Simulation summary

When a (110)-oriented surface of ordered Rb0.8K0.2F (I4/m) (slab thickness = 12.4 Å) is calculated with LDA (remark: doubtful: it includes the strain energy of another functional's geometry), the surface energy is 0.34 J m-2.

We ran PET-OMat-S (machine-learned potential) on a (100)-oriented surface of CrFe2Rh (I4/mmm) (slab thickness = 5.4 Å) and found that its surface energy is 2.42 J m-2.

We ran r2SCAN+rVV10 on a (100)-oriented surface of BaCaP2Zn (Cmc2_1) (slab thickness = 4.2 Å) and found that its surface energy is 0.89 J m-2.

We ran HISS on a (11-20)-oriented surface of As2Ca2Ra (P-3m1) (slab thickness = 7.3 Å) (remark: doubtful: it includes the strain energy of another functional's geometry) and found that its surface energy is 0.75 J m-2.

When a (001)-oriented surface of Al2KNbO6 (C2/c) (slab thickness = 11.3 Å) is calculated with PBEsol, the surface energy is 1.11 J m-2.

When the (101) surface of Mg5Pt3 (I4/mcm) (4.7 Å film) is calculated with HISS (remark: doubtful: it includes the strain energy of another functional's geometry), the surface energy is 1.11 J m-2.

We ran MACE-MPA-0 (machine-learned potential) on a (11-20)-oriented surface of CdGeO6Te (P312) (slab thickness = 5.1 Å) and found that its surface energy is 0.99 J m-2.

We ran MACE-MPA-0 (machine-learned potential) on a (11-20)-oriented surface of Co2Ge2ScZn (P-3m1) (slab thickness = 7.9 Å) and found that its surface energy is 1.46 J m-2.

We ran r2SCAN on a (100)-oriented surface of Pd4Si4Sr (I4/m) (slab thickness = 8.3 Å) and found that its surface energy is 1.29 J m-2.

When the (110) surface of MgCu5 (C2/m) (10.0 Å film) is calculated with PBEsol, the surface energy is 1.69 J m-2.

When a (010)-oriented surface of dicopper tin trisulfide (Imm2) (slab thickness = 11.4 Å) is calculated with r2SCAN, the surface energy is 0.36 J m-2.

We ran r2SCAN+rVV10 on a (0001)-oriented surface of NbNi3 (P6_3/mmc) (slab thickness = 4.3 Å) and found that its surface energy is 2.52 J m-2.